Simulation summary

| Compound | System | Theory | Remark | Result |
|---|---|---|---|---|
| amorphous SiO2 surface bearing 4.1 OH groups per nm² | reaction [C2H2N3]* + HfCp(NMe2)3 → NMe2* + [C2H2N3]Hf(C5H5)(NMe2)2 (HfCp(NMe2)3 = (cyclopentadienyl)tris(dimethylamido)hafnium) at a full inhibitor layer of 1,2,4-triazole (bound by triazole + OH* → C2H2N3* + H2O; 3.4 per nm²), less one molecule per cell,, A = 1.45 nm² per cell | r2SCAN+rVV10 | not checked against measurements; one patch of a glass that a learned potential made; the by-product is still bonded; the slab has a lower form | reaction energy (from the separated reactants to an intermediate that still holds the by-product) -1.04 eV |
| W(110) (clean surface) | reaction Hf(NEtMe)4 → C12H31HfN4* + H* (by C-H scission; Hf(NEtMe)4 = tetrakis(ethylmethylamido)hafnium) at a full inhibitor layer of aniline (bound by aniline → C6H6N* + ½ H2; 2.0 per nm²), less one molecule per cell,, A = 1.48 nm² per cell | r2SCAN+rVV10 | not checked against measurements | reaction energy (from the separated reactants to the adsorbed products) -2.78 eV |
| bare Mo(110) | reaction GaMe3 → C3H8Ga* + H* (by C-H scission; GaMe3 = trimethylgallium) at a full inhibitor layer of butanethiol (bound by BuSH → C4H9S* + ½ H2; 5.9 per nm²), 1.54 nm² cell | optB88-vdW//r2SCAN+rVV10 | not checked against measurements | reaction energy (from the separated reactants to the adsorbed products) 1.37 eV |
| the reaction Pt(CH3)3(Cp)* → Pt(CH3)3* + (Cp)* on Si-terminated PtSi(011) (axes b < a < c) | - | r2SCAN+rVV10//rev-vdW-DF2 | this method puts whole depositions too far uphill | reaction energy (each species adsorbed separately) -2.26 eV |
| Co(CH3N(CH2)CH2CH2N(CH3)CH3)* → Co* + CH3N(CH2)CH2CH2N(CH3)CH3* on Co/Si-terminated CoSi(100) | - | RPBE//rev-vdW-DF2 | this method puts whole depositions too far uphill | reaction energy (each species adsorbed separately) 0.78 eV |
| the reaction SiBr2CH3* → SiBrCH3* + Br* on Si-terminated TaSi2(10-12) | - | optB88-vdW//rev-vdW-DF2 | not checked against measurements | reaction energy (each species adsorbed separately) -0.34 eV |
| H-terminated Si0.5Ge0.5(001)-(2×1) apart from the reaction site, pseudomorphically strained to Si (−2.0%) | reaction Ge2H6(g) → GeH3* + GeH3* (dissociative adsorption) at the two atoms of one dimer (bare Ge and bare Ge), A = 2.36 nm² per surface cell | RPBE//r2SCAN+rVV10 | not checked against measurements; one random arrangement of the alloy; other bonds change too; the product isn't quite the equation's | reaction energy (from the separated reactants to the product) 0.10 eV |
| the reaction Al(CH3CH(CH2)CH3)2(acac)* → Al(CH3CH(CH2)CH3)(acac)* + CH3CH(CH2)CH3* on Al/Rh-terminated RhAl(110) | acac: acetylacetonate | RPBE//rev-vdW-DF2 | this method puts whole depositions too far uphill | reaction energy (each species adsorbed separately) -0.57 eV |
| dissociation of MoH2* into MoH* and H* on Si-terminated hexagonal MoSi2(10-11) | - | optB88-vdW//rev-vdW-DF2 | this method puts whole depositions too far uphill; the surface itself rearranges; an adsorbed atom has sunk below the surface | reaction energy (each species adsorbed separately) -0.07 eV |
| Si28B6P4O75 glass (a borophosphosilicate with Si, B and P in the atomic proportions 14:3:2) | reaction P=O + NH3 → P(NH2)-OH of one molecule with one P=O bond, minimum from a search over such bonds | r2SCAN+rVV10 | this method missed its lab check on reaction energies; the glass is a bond-switching model | reaction energy (from the free gas and the empty glass, negative if favourable) -0.26 eV |
| amorphous HfO2 with 6.7 OH per nm² | reaction O-H* + Hf(NMe2)4 → O-Hf(NMe2)3* + HNMe2 (Hf(NMe2)4 = tetrakis(dimethylamido)hafnium) at a full inhibitor layer of methanesulfonic acid (bound by MeSO3H + OH* → CH3SO3* + H2O; 4.2 per nm²), less one molecule per cell,, 1.19 nm² cell | r2SCAN+rVV10 | not checked against measurements; one patch of a glass that a learned potential made; the reference layer relaxed to a lower form | reaction energy (from the separated reactants to the adsorbed products) -0.69 eV |
| surface step Ru(C2H5)* + O* → Ru(C2H4)* + OH* on the (10-11) face of ruthenium | - | rev-vdW-DF2 | this method puts whole depositions too far uphill | reaction energy (each species adsorbed separately) 0.27 eV |
| the reaction SiI(CH3)2* → Si(CH3)2* + I* on Cu(111) | - | RPBE//rev-vdW-DF2 | not checked against measurements; an adsorbate has partly split | reaction energy (each species adsorbed separately) -0.15 eV |
| Co(0001) (clean surface) | reaction [C2H5O]* + HfCl4 → Cl* + [C2H5O]HfCl3 at a full inhibitor layer of ethanol (bound by EtOH → C2H5O* + ½ H2; 5.4 per nm²), less one molecule per cell,, A = 1.47 nm² per cell | r2SCAN+rVV10 | not checked against measurements; other bonds change too; the reference layer relaxed to a lower form | reaction energy (from the separated reactants to the adsorbed products) -1.84 eV; reaction energy (from the separated reactants to the separated products) -0.84 eV |
| the reaction NH3* + O* → NH2* + OH* on Ni/Si-terminated NiSi(111) | - | optB88-vdW//rev-vdW-DF2 | not checked against measurements | reaction energy (each species adsorbed separately) -0.01 eV |
| porous low-k organosilicate glass (SiCOH) with two methyl groups per three Si atoms (simulated as Si27C18O45H54) | reaction Si-O + H2O → Si-OH + H-O of one molecule with one Si-O bond, local geometry of one site selected for a low transition state: Si–O 1.61 Å, Si–O–Si 133°, 4 O nearest neighbours at the attacked Si, 2 Si at the leaving O | r2SCAN+rVV10 | this method missed its lab check on reaction energies; the glass is a bond-switching model | reaction energy (from the free gas and the empty glass, negative if favourable) -0.22 eV |
| the reaction CHCHCHC* → CHCHCC* + H* on Al/Ir-terminated IrAl(110) | - | r2SCAN+rVV10//rev-vdW-DF2 | not checked against measurements | reaction energy (each species adsorbed separately) -0.15 eV |
| elementary step Rh(cyclo[C(CH2)CHCHCHCH])(ads) → Rh(ads) + cyclo[C(CH2)CHCHCHCH](ads) on the Rh(111) surface | - | RPBE//rev-vdW-DF2 | this method puts whole depositions too far uphill | reaction energy (each species adsorbed separately) 0.02 eV |
| amorphous Ta2O5 surface bearing 4.7 OH groups per nm² | reaction C4H12NSi* + H2 → C4H13NSi + H* at a full inhibitor layer of bis(dimethylamino)dimethylsilane (bound by SiMe2(NMe2)2 + H* → SiC4H12N* + C2H7N; 3.1 per nm²), A = 1.27 nm² per cell | optB88-vdW//r2SCAN+rVV10 | r2SCAN+rVV10 missed its lab check on layers' densities and losses; one patch of a glass that a learned potential made; the slab has a lower form | reaction energy (from the separated reactants to the separated products) 1.71 eV |
| reaction Ta((CH3)3CN)(N(CH3)2)2(NH)* → Ta((CH3)3CN)(N(CH3)2)2* + NH* on N-terminated ε-TaN(10-11) | - | rev-vdW-DF2 | this method puts whole depositions too far uphill | reaction energy (each species adsorbed separately) -1.11 eV |
| OH/H2O-terminated AlN(0001) (3:1 ratio, all topmost Al sites occupied) | etch step *Al + *OH + HBr(g) → *Al-Br + H2O(g) (HBr turning OH into H2O), simulation cell of 1.00 nm² | HSE06-D3(BJ)//r2SCAN+rVV10 | not checked against measurements; other bonds change too; the polar slab has an unscreened field; the surface is metastable, as it has a lower form | reaction energy (from the separated reactants to the separated products) -0.47 eV; reaction energy (from the separated reactants to the adsorbed products, before desorption) -0.68 eV; desorption energy of the gaseous product 0.21 eV |
| the reaction CH3C* → CH2C* + H* on Si-terminated ZrSi2(021) (axes c < a < b) | - | RPBE//rev-vdW-DF2 | not checked against measurements | reaction energy (each species adsorbed separately) 0.39 eV |
| the reaction Nb(CH3O)5* → Nb(CH3O)4* + CH3O* on Si-terminated NbSi2(10-12) | - | rev-vdW-DF2 | this method puts whole depositions too far uphill | reaction energy (each species adsorbed separately) -0.51 eV |
| reaction Ni(CH2CHCH2)2* + H* → Ni(CH2CHCH2)* + CH3CHCH2* on Si-terminated NiSi2(111) | - | rev-vdW-DF2 | this method puts whole depositions too far uphill | reaction energy (each species adsorbed separately) -0.73 eV |
| reaction Ir(hfac)(CO)2* → Ir(hfac)(CO)* + CO* on Ir(211) | hfac: hexafluoroacetylacetonate | r2SCAN+rVV10//rev-vdW-DF2 | this method puts whole depositions too far uphill | reaction energy (each species adsorbed separately) -0.87 eV |
| amorphous hydrogenated silicon carbonitride (a-SiCN:H) containing 39 at.% hydrogen (Si36N22C28H54 model) | reaction Si-N + CH3OH → Si-OCH3 + H-N of one molecule with one Si-N bond, cleavage of one 1.75 Å bond selected for a low-lying TS, attacked Si coordinated to 1 H and 3 N, departing N to 3 Si at 113° and 122° relative to the cleaved bond | rev-vdW-DF2 on r2SCAN+rVV10 geometries | the same calculation in r2SCAN+rVV10 missed its lab check on reaction energies; the glass is a bond-switching model | reaction energy (from the free gas and the empty glass, negative if favourable) -0.16 eV |
| reaction Ni(dmap)* + O* → Ni(CH3N(CH3)CH2C(CH3)O)* + OH* on Ni(111) | dmap: 1-dimethylamino-2-propoxide | optB88-vdW//rev-vdW-DF2 | this method puts whole depositions too far uphill | reaction energy (each species adsorbed separately) 0.35 eV |
| W(CO)* dissociation to W* + CO* over the Si-terminated tetragonal WSi2(112) slab | - | RPBE//rev-vdW-DF2 | this method puts whole depositions too far uphill | reaction energy (each species adsorbed separately) 1.48 eV |
| reaction Co(cyclo[C(CHCH3)CHCHCHCH])(EtCp)* → Co(EtCp)* + cyclo[C(CHCH3)CHCHCHCH]* on Al/Co-terminated CoAl(110) | - | r2SCAN+rVV10//rev-vdW-DF2 | this method puts whole depositions too far uphill; the energy of spin polarization is rev-vdW-DF2's; the slab's lower magnetic state isn't used | reaction energy (each species adsorbed separately) -1.05 eV |
| the reaction Al(CH3CH(CH3)O)I2* → AlI2* + CH3CH(CH3)O* on Al-terminated γ-TiAl(110) | - | RPBE//rev-vdW-DF2 | this method puts whole depositions too far uphill | reaction energy (each species adsorbed separately) 0.22 eV |
| amorphous Si3N4 surface with 4.3 NH2 nm⁻² and 4.3 NH nm⁻² | reaction N-H* + Ru(tmm)(CO)3 → N-Ru(CO)3(tmm·H)* (Ru(tmm)(CO)3 = tricarbonyl(trimethylenemethane)ruthenium) at a full inhibitor layer of benzotriazole (bound by benzotriazole + NH2* → C6H4N3* + NH3; 3.4 per nm²), less one molecule per cell,, A = 1.16 nm² per cell | r2SCAN+rVV10 | not checked against measurements; its edge-sharing tetrahedra may be unusually reactive; one patch of a glass that a learned potential made; the slab has a lower form | reaction energy (from the separated reactants to the adsorbed products) 0.49 eV |
| elementary step SiHCl* → SiCl* + H* on the Si-terminated (210) surface of TiSi (cell with b < c < a) | - | rev-vdW-DF2 | not checked against measurements | reaction energy (each species adsorbed separately) 0.17 eV |